First-principles data

Calculations on ZnSnGe2Cl8 (space group P-1) with r2SCAN+rVV10 shifted to the HSE06 gap yield a direct optical absorption onset E_onset at 1 μm⁻¹ of 4.02 eV, a calculated absorption onset relative to the band gap of 0.23 eV, a direct optical absorption onset E_onset at 10 μm⁻¹ of 4.06 eV, an α_direct at λ = 589 nm of 0.00 per μm and an ideal PCE at 0.5 μm absorber thickness (direct transitions only) of 0.0 %.

With r2SCAN+U, we obtain for NaTlNpCl6 (space group P-31c) an E_VBM − E_VBM(opposite spin) of 0.04 eV and a CBM offset between the two spin channels of 0.68 eV.

Calculations on Hf3CoGa3Ge2 (space group P-62m) with r²SCAN yield a Co quadrupolar coupling constant C_Q (absolute value) of 5.04 MHz, a position of the highest-frequency peak in the cobalt NQR spectrum of 1.08 MHz, a principal component of the electric field gradient at the gallium site of -8.24 ×10²¹ V/m², an asymmetry parameter η of the Ga EFG tensor of 0.25, a Ga quadrupolar coupling constant C_Q (absolute value) of 34.1 MHz and a position of the highest-frequency peak in the gallium NQR spectrum of 17.2 MHz.

With HSE, we obtain for La3MnGaS7 (space group P6_3) a calculated energy gap of 3.04 eV.

Calculations on ErCuGe (space group P63mc) with r²SCAN yield a reflectivity (450 nm) of 52 %, a reflectivity (550 nm) of 63 %, a reflectivity (633 nm) of 62 % and a reflectivity (650 nm) of 61 %.

With r²SCAN, we obtain for BaCoO2 (space group P3121) a ⟨μ_spin(Co)⟩ including induced moments of 2.81 μB.

Calculations on HfV2MoO6 (space group R3) with r2SCAN+U yield a Mo spin moment magnitude (with SOC) of 1.72 μB.

With r2SCAN+rVV10, we obtain for K2MgU2Te6 (space group C2/m) a U spin moment magnitude (with SOC) of 2.06 μB and a total spin moment M_spin with spin–orbit coupling (SOC) of 3.83 μB per formula unit.